First-principles data

| Compound | Space group | Case | Method | Remark | Result |
|---|---|---|---|---|---|
| CrB-type GeY(110) slab | - | 11.8 Å slab | HSE12s+SOC | - | density of states N(E) averaged over approximately E_F ± 0.2 eV 0.590 states/eV per atom |
| HLuSe | P-6m2 | - | PET-OMAD-S (machine-learned potential) | - | B_0 91 GPa |
| 3R-CuO2Y | - | manganese substituting for copper (MnCu), 1-in-7 replacement | r²SCAN+rVV10 | - | ΔE_sub -0.51 eV |
| ordered TaPtAl0.75In0.25 | P-43m | - | HSE | - | B_0 190 GPa |
| AsCuMg(11-20) slab | P3m1 | 8.2 Å slab | HSE12s | doubtful: it includes the strain energy of another functional's geometry | E_surf 0.59 J/m^2 |
| AgS8V4(001) slab | I-4m2 | 14.4 Å slab | r²SCAN+D3(BJ) | doubtful: the reference from which the result counts may be unsound | E_surf -0.12 J/m^2 |
| CrMoNb6(100) slab | I4/mmm | 6.8 Å slab | HSE | doubtful: the cells may be in different spin or electronic states, so their differences needn't come from the stated change | density of states N(E) averaged over approximately E_F ± 0.2 eV 0.641 states/eV per atom |
| CNSiTi4 | Cmc21 | - | vdW-DF3-opt2 | doubtful: it includes the strain energy of another functional's geometry | enthalpy of mixing ΔH_mix from the Cmcm end members Ti4SiN2 and Ti4SiC2 -14.37 meV/atom |
| ZrNbCGe | P-3m1 | (11-20) surface, 6.5 Å film | r²SCAN+rVV10 | doubtful: it includes the strain energy of another functional's geometry | E_surf 2.44 J/m^2 |
| B2CaPdPt6Sr2 | C2/m | copper substituting for platinum (CuPt), 1-in-18 replacement | GGA-PBEsol | - | density of states N(E) averaged over approximately E_F ± 0.4 eV 0.257 states/eV per atom |
| LaPdSi | P63/mmc | - | r²SCAN | - | a-axis length 4.239 Å; lattice constant c 8.699 Å |
| Ba2YbBiO6 | R-3 | neutral H interstitial, 30-atom cell | r²SCAN | - | maximum host-atom displacement 0.316 Å |